First-principles data

## MnFeGa$_{2}$ (111) surface (space group I4/mmm, #139)
r2SCAN+rVV10 results
surface energy: 1.75 J m⁻²

## Ti$_{3}$P (310) surface (space group P4$_{2}$/n, #86)
r²SCAN results
work function Φ: 3.36 eV

## K$_{2}$SbO$_{2}$(PO$_{4}$) (space group Pnma, #62)
DD-r2SCANH with spin-orbit coupling results
theoretical bandgap: 7.03 eV

## pyrochlore Lu$_{2}$Ti$_{2}$O$_{7}$ (331) surface
r²SCAN results
surface energy: 1.29 J m⁻²

## BaSmAl$_{4}$ (space group F-43m, #216)
r²SCAN results
remark: 4f moments left out
magnetization M: 0.00 Bohr magnetons per atom

## Ir$_{2}$ZrSi (space group Cmcm, #63)
r²SCAN results
plasma energy ħω_p (r2SCAN): 3.29 eV
300 K resistivity of 8-nm-wide square nanowires calculated with the r²SCAN functional: 38.3 μΩ·cm
r2SCAN electron-phonon resistivity at 77 K in the Ziman approximation: 9.39 μΩ·cm
Drude mean free time of electrons at room temperature from the r2SCAN functional: 8.6 fs
temperature coefficient of the phonon-limited resistivity at room temperature in r2SCAN: 0.357 % per K
r2SCAN electrical resistivity anisotropy ratio (max/min): 3.16

## Ho$_{3}$Ni$_{6}$Al$_{2}$ (space group Im-3m, #229)
r²SCAN results
bulk modulus: 113 GPa

## ZnSc$_{2}$O$_{2}$ (space group I4/mmm, #139)
anisotropic Eliashberg theory in r2SCAN results
T$_{c}$ (anisotropic Eliashberg, r2SCAN, any SOC correction included): 0.0 K

## NiMnV$_{4}$O$_{12}$ (space group C2, #5)
r2SCAN+U results
cell volume per atom: 13.6 A^3/atom

## SrGa$_{2}$Sb$_{2}$O$_{7}$ (0001) surface (space group R32, #155)
r²SCAN results
remark: may be polar
surface energy: 1.74 J m⁻²

## NdPt$_{3}$B (001) surface (space group P4mm, #99)
r²SCAN results
surface energy: 1.44 J m⁻²

## Hf$_{2}$CdN (space group Cmcm, #63)
r²SCAN results
cell volume per atom: 16.4 A^3/atom

## ZrSnO$_{3}$ (space group R-3, #148)
HSE06 with spin-orbit coupling where it matters, averaged at 300 K results
direction-averaged hole mass from HSE06: 0.59 m0

## Pd$_{5}$P$_{2}$ (space group C2/c, #15)
r²SCAN results
ΔE$_{f}$: -0.49 eV/atom

## kesterite Cu2ZnGeS4 (space group I-4)
AMSET without the carriers' screening of phonons (r2SCAN's bands fitted to HSE06's, with spin-orbit coupling) results
electron mobility at 600 K (AMSET): 114 cm² V⁻¹ s⁻¹
AMSET-calculated power factor (PF) at 600 K, maximised over electron concentration: 10.5 μW/(cm K²)
Seebeck coefficient calculated with AMSET at 600 K and an electron concentration of 10¹⁹ cm⁻³: -256 μV/K
zT_max (n-type, 600 K, assumed κ$_{lat}$): 0.43
electron drift mobility along the second-best axis at T = 600 K from AMSET: 114 cm² V⁻¹ s⁻¹
electron POP scattering rate at 600 K (undoped crystal): 44.1 per ps

## ordered V$_{3}$Ge$_{0.5}$Si$_{0.5}$ (space group Pm-3, #200)
r²SCAN results
remark: the magnetic order is undecided
largest atomic magnetic moment: 0.16 μ_B
magnetization: 0.15 T
magnitude of the spin polarisation of the Fermi-level density of states: 43 %
energy change from FM to the most stable non-FM ordering: 4 meV per magnetic atom